DFT results

1. Al5In3P2As2Sb4 in Cm: SCAN (remark: doubtful: it includes the strain energy of another functional's geometry) energy of mixing from In4PAsSb2 and Al4PAsSb2 in the Pm structure 21.61 meV/atom
2. monoclinic ordered Al₀.₃₇₅In₀.₆₂₅P₀.₂₅As₀.₂₅Sb₀.₅ in Cm: PBE+D3 energy of mixing from In4PAsSb2 and Al4PAsSb2 in the Pm structure 24.59 meV/atom